monoclinic Ca$_{3}$AlGa$_{2}$Si$_{2}$NbO$_{14}$ (space group C2) was studied in HSE06 (remark: doubtful: it includes the strain energy of another functional's geometry), where its excess enthalpy over a mechanical mixture of P321 Ca$_{3}$Al$_{3}$Si$_{2}$NbO$_{14}$ and P321 Ca$_{3}$Ga$_{3}$Si$_{2}$NbO$_{14}$ equals 0.447 meV per atom.